{"formula": "alpha-tellurium(IV) oxide", "case": "point defect Mo_Te, Δμ_i = 0 for all elements, relative to the elemental phases", "xc": "rev-vdW-DF2 with HSE06 band edges", "remark": "not checked against measurements", "formation energy (E_F = E_g/2) [eV]": -1.74, "q minimizing the formation energy E_f(q) at E_F = E_g/2 above the VBM [e]": 2}
{"formula": "B1 magnesium monoxide", "case": "point defect H_i, 0 charge state, S = 1/2, nearly tetrahedral (Td) symmetry", "xc": "DD-PBE0 on HSE06 geometries", "remark": "this charge is never the stable one", "total hydrogen spin population [electrons]": 0.52, "total magnesium spin population [electrons]": 0.02, "total oxygen spin population [electrons]": 0.46}
{"formula": "aqueous half-reaction [MoOF4(OH)]⁻ + e⁻ ⇌ [MoOF4(OH)]²⁻", "xc": "ωB97M-V/C-PCM//B3LYP-D4 with no outer waters and a literature proton hydration energy", "remark": "the same calculation in ωB97M-V/SMD missed its lab check", "E⁰ vs. standard hydrogen electrode [V]": 0.42}
{"formula": "F at the (10-11)[1-210] symmetric tilt grain boundary of hcp Ru", "case": "area per solute atom of 0.66 nm²", "xc": "RPBE", "remark": "only its sign in r2SCAN was checked against measurements", "effect of solute on work of separation, per solute atom, Rice-Wang (positive = cohesion-enhancing, negative = embrittling), without solute rearrangement to other surface sites [eV]": -3.21}
{"formula": "ferroelectric orthorhombic phase of ZrO2 with 12.5% Ce on cation sites, the dopants filling neighbouring cation layers perpendicular to [010] one after another", "case": "no applied stress, Zr28Ce4O64 model cell, single-domain crystal, axis convention: 1 the longest axis, 3 parallel to P on the fluorite-referenced branch", "xc": "HSE06 hybrid DFT", "remark": "not checked against measurements", "piezoelectric stress constant e33 [C/m²]": -1.57, "piezoelectric stress constant e31 [C/m²]": -1.81, "piezoelectric stress constant e32 [C/m²]": -1.63, "piezoelectric stress constant e15 [C/m²]": -0.27, "piezoelectric stress constant e24 [C/m²]": 0.66}
{"formula": "zinc-blende GeSi", "sg": "F-43m", "case": "Y on Si's site", "xc": "DD-RSH-CAM", "remark": "this method missed its lab check", "maximum stable charge state [e]": 1, "lowest stable charge state q [e]": -1}
{"formula": "monoanion [Cu(C2H3O2)(OH)]⁻ in water solution", "case": "linear, singlet, ligand bound by 1 carboxyl O; ligand, in any protonation state: acetate", "xc": "ωB97M-V/SMD//B3LYP-D4 with 12 explicit outer waters", "net IAO charge on the outer-sphere waters [e]": -0.41}
{"formula": "outward diffusion of O at the Ni-terminated δ-Ni2Si(100) surface", "case": "axes b < a < c, the most weakly bound atom of an adsorbed layer of 5.7 O atoms/nm² (3 per cell), with the others left on the surface, from its most stable site 2.15 to 4.3 Å deep to that up to 2.15 Å deep", "xc": "BEEF-vdW on rescaled rev-vdW-DF2 geometries", "remark": "not checked against measurements; a whole plane shifted sideways, so it may depend on the slab's size", "overall activation energy (no ZPE) [eV]": 1.10}
{"formula": "the aqueous conversion of [ZnCl3(H2O)]⁻ (tetrahedral, singlet) to [ZnCl3(H2O)2]⁻ (trigonal bipyramidal, singlet)", "case": "balanced by liquid water", "xc": "ωB97M-V/SMD//B3LYP-D4 with 12 explicit outer waters and a learned potential's vibrations", "remark": "not checked against measurements; unsure by about 10 kJ/mol", "ΔG⦵ at 25 °C [kJ/mol]": 17.0}
{"formula": "polar orthorhombic (Pca21) ZrO2 with Ca on 6.25% of the cation sites and compensating vacancies on 3.12% of the O sites", "case": "stress-free, one quasi-random Zr30Ca2O62 cell, lowest unconstrained path found for polarization reversal in 32 formula units", "xc": "r2SCAN meta-GGA", "remark": "not checked against measurements; the polar phase is strongly distorted", "polarization reversal barrier [meV per formula unit]": 19.6}
{"formula": "cation–anion codoped Pca2₁ ZrO2 (La on 6.25% of cation sites, F on 3.12% of anion sites)", "case": "fully relaxed Zr30La2O62F2 supercell, one special quasi-random structure", "xc": "DFT (PBEsol)", "orientationally averaged static dielectric constant, clamped cell": 27.2, "static dielectric tensor component ε_11 at fixed strain, with 1 along the long axis a": 22.7, "static relative permittivity ε_r along the b axis at constant strain": 29.5, "static relative permittivity ε_r along the polar c-axis at constant strain": 29.4}
{"formula": "zircon-type hafnium(IV) silicate", "case": "point defect Bi_Hf, Δμ_i = 0 for all elements, relative to the elemental phases", "xc": "HSE06 hybrid DFT", "remark": "a hybrid suits this metal reservoir poorly; not checked against measurements", "formation energy (E_F = E_g/2) [eV]": 8.23, "q minimizing the formation energy E_f(q) at E_F = E_g/2 above the VBM [e]": -1, "defect formation energy at the valence band maximum (q = +1) [eV]": 7.89, "defect formation energy at the valence band maximum (q = 0) [eV]": 9.77, "defect formation energy at the valence band maximum (q = -1) [eV]": 11.84}